At the DFT-r2SCAN level, substitutional Zr on the Ru site in amorphous Ru70Ta30 (averaged over sites) (remark: not checked against measurements; a learned potential made the glass; only 2 sites gave a value; sites were chosen for an easy hop of the host's atom) shows a hopping barrier to a neighbouring vacant Ru site of 0.29 eV.